compound & system & functional & remark & binding energy E$_{b}$ of the fluorine 1s level with respect to the vacuum level of the surface without adsorbates (calibrated to one measured line) [eV] \\
\hline
AlN (0001) face with adsorbed fluorine (F/top-layer Al atomic ratio = 0.75) & surface F atom (bonded to Al; 0.1 Å below the adsorbate-free surface's top heavy atom; one of 2 alike) beside intact adsorbed HF, coverage 1.00 per nm² & PBEsol ΔSCF on r2SCAN+rVV10 geometries & its lab check passed, but had no case like this; the slab has an unscreened polarization field; partly dissociated, with a bond stretched by over 18%; the slab's own field lowers the top's lines by roughly 0.55 eV against the substrate's; a bond of the surface opens & 690.56 \\
a-InGaZnO$_{4}$ functionalized with OH at 6.9 groups/nm² & F atom (in a molecule with no bond to the surface; bonded to Xe; accepting an H bond from O; one of 2 alike) of intact adsorbed XeF2, coverage 0.86 per nm² & HSE06 ΔSCF on r2SCAN+rVV10 geometries & its lab check passed, but had no case like this; one small patch, and a learned potential made the glass; the surface is metastable, as it has a lower form; at best metastable, as a reacted form is lower; less sure, as electrons probably drifted into a level that the hole pulls down; a charge-transfer final state, so the main line may lie higher & 690.03 \\